Q: What does HSE06 give for the (10-10) surface plane of Zr3RuZn2 (space group P-3m1) (8.0 Å slab)?
A: The calculated band gap is 0.00 eV.

Task: estimate the PBEsol result for the (100) surface plane of Fe2Pd6Cu (space group Fmmm) (5.8 Å slab).
Answer: density of states N(E) averaged over approximately E_F ± 0.2 eV 0.768 states/eV per atom and largest local spin magnetic moment μ_spin 3.307 μB

Q: What does r2SCAN+SOC give for a Zr-for-Y substitution (Zr(Y)) (3-fold site) in Y2PTe (space group R3m) (1/14 substitution) (remark: doubtful: it includes the strain energy of another functional's geometry)?
A: The substitution energy is 1.06 eV.

Task: estimate the HSE06 result for the (100) surface plane of HfPdCuSi2 (space group I-4m2) (3.8 Å slab) (remark: doubtful: it includes the strain energy of another functional's geometry).
Answer: surface energy σ 1.91 J m⁻²

Q: What does AM05 give for a W-for-Zr substitution (W(Zr)) in monoclinic zirconium oxide (space group P2_1/c) (1/8 substitution) (remark: doubtful: differences from other cells or methods may come from unequal k-meshes, smearings or other settings)?
A: The largest local spin magnetic moment μ_spin is 1.511 μB.

Task: estimate the LDA result for a neutral Ga-on-Ru antisite in Mg2RuGa3 (space group R-3m) (24-atom cell, from the pure elements) (remark: doubtful: it includes the strain energy of another functional's geometry).
Answer: energy of formation 1.79 eV

Task: estimate the PBEsol result for ZnCdO4 (space group P2_1/c).
Answer: V/N 11.0 Å³ per atom

Task: estimate the PBEsol result for BaSn2Te3 (space group P-1).
Answer: a-axis lattice constant 6.576 Å, b-axis lattice constant 8.015 Å, lattice parameter c 9.155 Å, D_calc 5.986 g/cm^3, average nearest-neighbor distance ⟨d_NN⟩ 3.173 Å and smallest interatomic separation 3.127 Å

Task: estimate the PBEsol result for a Zn-for-Sb substitution (Zn(Sb)) in a sheet of SbBO3 (1/6 substitution) (remark: doubtful).
Answer: cell spin magnetic moment 0.167 μB and largest local spin magnetic moment μ_spin 0.026 μB

Q: What does r²SCAN give for the (010) surface plane of Ba2Al (space group C2/m) (4.5 Å slab)?
A: The density of states N(E) averaged over approximately E_F ± 0.2 eV is 1.641 states/eV per atom.

As measured, bulk LiC6 (P6/mmm) has a band gap of 0 eV (a metal, no gap).
Task: estimate the PBEsol result for the (10-10) surface of LiC6 (space group P6/mmm) (7.5 Å film).
Answer: calculated band gap 0.00 eV

Q: What does HSE06 give for the (11-20) surface plane of MgCo4Ga3 (space group R-3m) (10.1 Å slab)?
A: The calculated band gap is 0.00 eV.

Q: What does r²SCAN give for a neutral Ge-site vacancy (V(Ge)) in wurtzite-stannite Cu2MnGeSe4 (32-atom simulation cell)?
A: The average nearest-neighbor outward relaxation at the defect site is -0.028 Å and the largest displacement magnitude among host-lattice atoms is 0.142 Å.

Task: estimate the PBEsol result for a neutral As-site vacancy (V(As)) in Ga2PAs (space group P-4m2) (32-atom simulation cell) (remark: doubtful).
Answer: cell spin magnetic moment 0.246 μB and largest local spin magnetic moment μ_spin 0.024 μB

Q: What does MACE-MPA-0 (machine-learned potential) give for AgZn4 (space group C2/m)?
A: The E_form is -0.01 eV atom⁻¹.

Task: estimate the r²SCAN result for Y3RhSi3 (space group P-1).
Answer: density of states N(E) averaged over approximately E_F ± 0.4 eV 0.549 states/eV per atom

Task: estimate the HSE06+D3(BJ) result for a neutral N interstitial in Sb8Te3 (space group C2/m) (33-atom cell).
Answer: density of states N(E) averaged over approximately E_F ± 0.4 eV 0.170 states/eV per atom

Q: What does r²SCAN give for the (110) surface plane of Sc5As4Se (space group I4/m) (18.1 Å slab)?
A: The average nearest-neighbor distance ⟨d_NN⟩ is 2.646 Å, the distance between the top and bottom atomic planes of the slab is 17.33 Å and the smallest interatomic separation is 2.518 Å.

Q: What does r2SCAN+rVV10 give for Mo2W2Cr9 (space group R3m)?
A: The density of states N(E) averaged over approximately E_F ± 0.4 eV is 1.056 states/eV per atom and the alloy formation enthalpy from the R-3m parent compounds W4Cr9 and Mo4Cr9 is 0.214 meV/atom.

Q: What does optB88-vdW give for the (11-20) surface plane of RhPd (space group P3m1) (5.4 Å slab)?
A: The density of states N(E) averaged over approximately E_F ± 0.2 eV is 1.823 states/eV per atom.

Q: What does HSE06 give for Nb2MoSiGe (space group Pmc2_1)?
A: The E_form is -0.51 eV atom⁻¹.

Task: estimate the HSE06 result for the (10-11) surface plane of MgHfO3 (magnesium hafnate) (space group R-3) (17.5 Å slab).
Answer: E_vac − E_CBM 2.03 eV

Task: estimate the r²SCAN result for the (11-20) surface plane of RuPt (space group R-3m) (4.1 Å slab).
Answer: density of states N(E) averaged over approximately E_F ± 0.2 eV 1.744 states/eV per atom

Q: What does PBEsol+DMFT give for a neutral S-site vacancy (V(S)) (site 1 of 8) in Ti2SnPtS8 (space group P3m1) (36-atom simulation cell)?
A: The highest long-lived on-site d-electron moment in the paramagnetic (PM) phase is 0.334 μB and the max. instantaneous d moment is 1.466 μB.